| formula | symmetry | functional | D(E) averaged from about 0.4 eV below to about 0.4 eV above EF [states/eV per atom] |
|---|---|---|---|
| zirconium niobium iron arsenide ZrNbFe2As2 | Pmn21 | PBEsol | 0.739 |